Calculated properties

cubic gallium arsenide (GaAs) (F-43m), substitutional Mn on the Ga site at the As core of the Lomer edge dislocation, Burgers vector 1/2⟨110⟩, line along ⟨110⟩, glide plane (001), core structure: 5/7 ring, one defect per 16.0 Å of line by r²SCAN (remark: the crystal between the cell's cores is strongly sheared) -> nearest-neighbor distance of Mn in bulk, q = -1 2.49 Å, q_Löwdin(Mn), bulk, defect charge -1 1.06 e, Hirshfeld μ(Mn), bulk site, charge state -1 4.35 μB